Computed values

compound & symmetry & method & calculated smallest direct gap [eV] \\
\hline
Na$_{2}$ZrSe$_{3}$ & C2/m & HSE06 & 2.26 \\